DFT results

r2SCAN+U predicts that TaVO4 (I41md) has a largest atomic moment of 1.54 μB, a magnetisation of 0.35 T and a lead of parallel spins over the best other order of 6 meV per magnetic atom. r2SCAN+U gives Zn3NiO4 (Cm) a largest atomic moment of 1.64 μB, a magnetisation of 0.00 T and a lead of parallel spins over the best other order of -20 meV per magnetic atom. r2SCAN predicts that TiNbVSn (Pmmm) has a largest atomic moment of 1.79 μB, a magnetisation of 0.00 T, a size of the spin polarisation at Fermi level of 0.00 % and a lead of parallel spins over the best other order of -120 meV per magnetic atom. r2SCAN+rVV10 gives RuO(NO3)2 (Cmcm) a largest atomic moment of 0.78 μB, a magnetisation of 0.00 T and a lead of parallel spins over the best other order of -79 meV per magnetic atom. r2SCAN gives HoTi2Al (Cmcm) (remark: 4f moments left out) a largest atomic moment of 1.03 μB, a magnetisation of 0.00 T, a size of the spin polarisation at Fermi level of 0.00 % and a lead of parallel spins over the best other order of -22 meV per magnetic atom. r2SCAN+rVV10 gives CrTeI (Pmmn) (remark: the magnetic order is undecided) a largest atomic moment of 3.17 μB, a magnetisation of 0.39 T, a size of the spin polarisation at Fermi level of 61 % and a lead of parallel spins over the best other order of 2 meV per magnetic atom. r2SCAN+U predicts that RhV2O5 (P1) (remark: the magnetic order is undecided) has a largest atomic moment of 1.45 μB, a magnetisation of 0.42 T and a lead of parallel spins over the best other order of 1.4 meV per magnetic atom. r2SCAN predicts that Mn2Al2O7 (P-1) has a largest atomic moment of 2.45 μB, a magnetisation of 0.00 T and a lead of parallel spins over the best other order of -28 meV per magnetic atom. r2SCAN gives GdY3RuI5 (P1) (remark: the magnetic order is undecided) a largest atomic moment of 7.02 μB, a magnetisation of 0.26 T, a size of the spin polarisation at Fermi level of 19 % and a lead of parallel spins over the best other order of 1 meV per magnetic atom. r2SCAN+U gives Ti3WO8 (Pm) a largest atomic moment of 0.81 μB and a magnetisation of 0.00 T. r2SCAN+rVV10 predicts that AgBiRuO4 (P4/nmm) (remark: the magnetic order is undecided) has a largest atomic moment of 0.22 μB, a magnetisation of 0.08 T, a size of the spin polarisation at Fermi level of 52 % and a lead of parallel spins over the best other order of 0.0 meV per magnetic atom. r2SCAN predicts that NaSrNbVO6 (I4122) has a largest atomic moment of 0.95 μB, a magnetisation of 0.10 T, a size of the spin polarisation at Fermi level of 100 % and a lead of parallel spins over the best other order of 5 meV per magnetic atom.